Calculated properties

r2SCAN+rVV10 with HSE06 band edges run on cubic LuNiSb(110)/SiC(110) [F-43m] stack finished: Ev(LuNiSb) - Ev(SiC) = 1.68 eV, Ec(LuNiSb) - Ec(SiC) = -0.196 eV
r2SCAN+rVV10 run on hexagonal KSnAs(10-10)/tetragonal BaTiO3(100) finished: work of separation W_sep = 0.937 J m⁻², minimum atom–atom distance between film and substrate = 2.17 Å, dipole-induced potential shift at the interface = -1.08 eV
a dielectric-dependent hybrid with spin–orbit coupling run on SrGeO3/SrTiO3 (substrate: SrTi0.5Ge0.5O3(001)) (remark: this method failed a lab check: barrier for electrons) finished: Ec(SrTiO3) - Ec(SrGeO3) = 1.33 eV
r2SCAN+rVV10 run on α-W(110)/cubic Si(110) finished: minimum atom–atom distance between film and substrate = 2.42 Å, dipole-induced potential shift at the interface = 0.247 eV
r²SCAN run on a-Sc0.8Mg0.2O1.4/4H-SiC gate stack (remark: a learned potential made the glass) finished: insulator density = 3.47 g/cc, relative permittivity of the insulating film at optical frequencies = 3.89
r2SCAN+rVV10 run on fcc Pt(111)/hexagonal WB2(0001) finished: work of separation W_sep = 5.30 J m⁻², minimum atom–atom distance between film and substrate = 2.56 Å, junction contact potential = 0.210 eV
r²SCAN run on Ti3Ge2 (No. 127) finished: elastic shear modulus = 92 GPa, Young modulus = 225 GPa
r2SCAN+rVV10 with HSE06 band edges run on monolayer SnS stacked on monolayer MoxW1−xS2 (x = 0.5) (remark: this method failed a lab check: barrier for holes) finished: Ev(Mo0.5W0.5S2) - Ev(SnS) = -0.857 eV
r2SCAN+rVV10 run on cubic FeCo(110)/hexagonal BeO(10-10) finished: minimum atom–atom distance between film and substrate = 2.03 Å, dipole-induced potential shift at the interface = 1.04 eV
r2SCAN+rVV10 run on rhombohedral PdCoO2(0001)/orthorhombic PbBi2S4(001), coincidence cell 2 (remark: this method failed a lab check: work of separation) finished: work of separation W_sep = 2.64 J m⁻²
r2SCAN+rVV10 with HSE06 band edges run on orthorhombic InS(100) covered by cubic AuZn(110), coincidence cell 2 (remark: this method failed a lab check: a barrier's change between two metals on one substrate) finished: n-type Schottky barrier height = 0.116 eV, p-type Schottky barrier height = 1.77 eV
DD-RSH-CAM with spin-orbit coupling run on La2HgO4 (No. 62) finished: calculated DD-RSH-CAM minimum direct gap minus fundamental gap = 0.10 eV
r2SCAN+rVV10 run on body-centered tetragonal In(101)/cubic YPd3(110), coincidence cell 3 finished: work of separation W_sep = 2.88 J m⁻², minimum atom–atom distance between film and substrate = 2.65 Å, junction contact potential = -0.490 eV
r2SCAN+rVV10 run on hexagonal WC(10-10)/tetragonal ZrO2(001) (remark: this method failed a lab check: work of separation) finished: work of separation W_sep = 1.16 J m⁻²
r2SCAN+rVV10 run on C49 ZrSi2(001)/cubic GeTe(100), coincidence cell 4 (remark: this method failed a lab check: work of separation) finished: work of separation W_sep = 1.13 J m⁻²
r²SCAN run on Zr/InAlAs2(110) metal-semiconductor junction finished: interfacial energy σ = -1.25 J m⁻²
r²SCAN run on Zr/Si(110) metal-semiconductor junction finished: interfacial energy σ = -1.91 J m⁻²
r2SCAN+rVV10 run on orthorhombic CuTe(001)/cubic GaSb(110) finished: minimum atom–atom distance between film and substrate = 3.63 Å, dipole-induced potential shift at the interface = 0.0182 eV
r2SCAN+rVV10 with HSE06 band edges run on cubic CeO2(110)/rhombohedral SrCN2(01-12) stack finished: Ev(CeO2) - Ev(SrCN2) = -1.40 eV, Ec(CeO2) - Ec(SrCN2) = -2.34 eV
r2SCAN+rVV10 run on hexagonal LaZn5(10-10)/orthorhombic ScSi(010) finished: work of separation W_sep = 2.40 J m⁻², minimum atom–atom distance between film and substrate = 2.46 Å, junction contact potential = 1.47 eV
r2SCAN+rVV10 with HSE06 band edges run on scheelite-type ZrGeO4(112)/cubic PbTe(110) stack finished: Ev(ZrGeO4) - Ev(PbTe) = -3.64 eV, Ec(ZrGeO4) - Ec(PbTe) = 1.80 eV
r2SCAN+rVV10 run on P63mc GaN(11-20) on I-4 Cu2ZnSnS4(100), fit 2 finished: work of separation W_sep = 1.04 J m⁻², minimum atom–atom distance between film and substrate = 1.78 Å, dipole-induced potential shift at the interface = -0.785 eV
r2SCAN+rVV10 run on hexagonal HfB2(10-11)/orthorhombic BaTiO3(100) (remark: this method failed a lab check: work of separation) finished: work of separation W_sep = 2.00 J m⁻²
r2SCAN+rVV10 with HSE06 band edges run on cubic RbGeI3(100) covered by tetragonal NbP(101), coincidence cell 3 (remark: this method failed a lab check: a barrier's change between two metals on one substrate) finished: n-type Schottky barrier height = 0.693 eV, p-type Schottky barrier height = -0.335 eV